Computed values

Formula	Space group	System	Functional	Result
normal spinel MgAl2O4	-	point defect Bi(Mg)	hybrid DFT (HSE06)	distance from the Bi atom to its nearest neighbour, O (charge +3) 1.96 Å; displacement of the Bi atom from the lattice site (charge +3) 0.01 Å; distance from the Bi atom to its nearest neighbour, O (charge +2) 2.05 Å; displacement of the Bi atom from the lattice site (charge +2) 0.01 Å; distance from the Bi atom to its nearest neighbour, O (charge +1) 2.12 Å; displacement of the Bi atom from the lattice site (charge +1) 0.00 Å
wurtzite BeO	P63mc	Bi on Be's site	hybrid DFT (HSE06)	distance from the Bi atom to its nearest neighbour, O (charge +3) 1.94 Å; displacement of the Bi atom from the lattice site (charge +3) 0.14 Å; distance from the Bi atom to its nearest neighbour, O (charge +2) 2.02 Å; displacement of the Bi atom from the lattice site (charge +2) 0.03 Å; distance from the Bi atom to its nearest neighbour, O (charge +1) 2.09 Å; displacement of the Bi atom from the lattice site (charge +1) 0.02 Å
rhombohedral BaTiO3	R3m	point defect Bi(Ti)	DD-RSH-CAM	distance from the Bi atom to its nearest neighbour, O (charge +1) 2.05 Å; displacement of the Bi atom from the lattice site (charge +1) 0.17 Å; distance from the Bi atom to its nearest neighbour, O (charge -1) 2.22 Å; displacement of the Bi atom from the lattice site (charge -1) 0.12 Å